HfZr2Co3 (P-3m1) / HSE06 (remark: doubtful) / total magnetic moment per atom: 0.48 Bohr magnetons per atom
Co4CuAl5 (P4/mmm), (101) surface, 11.1 Å film / HSE06 / total magnetic moment per atom: 0.36 Bohr magnetons per atom
FeNbGe2 (P4/nmm) / v2-sregTM / total magnetic moment per atom: 0.68 Bohr magnetons per atom
UCuBi2 (P4/nmm) / HISS (remark: not the ground state) / total magnetic moment per atom: 0.57 Bohr magnetons per atom
TiZr2Ga2 (P4/mbm) / BLYP / total magnetic moment per atom: 0.27 Bohr magnetons per atom
RuCoCu2Al5 (Imm2), (010)-oriented surface, thickness t = 12.3 Å / r2SCAN / total magnetic moment per atom: 0.19 Bohr magnetons per atom
Cd2Mn3O8 (C2/m), (110)-oriented surface, thickness t = 15.1 Å / r2SCAN (remark: not the ground state) / total magnetic moment per atom: 0.69 Bohr magnetons per atom
NaLiReI6 (P312) / rVV10 (remark: not the ground state) / total magnetic moment per atom: 0.33 Bohr magnetons per atom
FeIrPt6 (I4/mmm), (100) surface, 7.7 Å film / r2SCAN / total magnetic moment per atom: 0.63 Bohr magnetons per atom
La2FeAlO6 (I4/m) / PBEsol (remark: not the ground state) / total magnetic moment per atom: 0.50 Bohr magnetons per atom
Ta6Ru5Rh, slab model of the (100) surface, thickness ≈ 12 Å, indexed as {110} in the underlying tetragonal cell, Fe substituted for the outermost Ru / HSE06 / total magnetic moment per atom: 0.27 Bohr magnetons per atom
CaLaCo4P4 (P4/mmm), (101) surface, 3.5 Å film / r2SCAN+SOC / total magnetic moment per atom: 0.33 Bohr magnetons per atom
Fe2NiTe2 (Ibam), nanosheet, 2L / BEEF-vdW / total magnetic moment per atom: 1.17 Bohr magnetons per atom
MoRhCo2 (P3m1), (11-20)-oriented surface, thickness t = 6.6 Å / r2SCAN+rVV10 / total magnetic moment per atom: 0.98 Bohr magnetons per atom
V2MoO6 (P42/mnm), (001)-oriented surface, thickness t = 16.5 Å / PBEsol+U / total magnetic moment per atom: 0.44 Bohr magnetons per atom
MnZn12 (Im-3) / PBEsol / total magnetic moment per atom: 0.17 Bohr magnetons per atom